According to DFT-PBEsol, a neutral Br-on-In antisite (site 2 of 2) in CaIn2PbBr6 (R3) (30-atom cell, from the pure elements) has a ΔEf of 1.35 eV.
According to DFT (r2SCAN), the (11-20) surface plane of BaMnP2Se8 (P-3, no. 147) (film 9.1 angstroms in thickness) has a surface energy γ of 0.16 J m-2.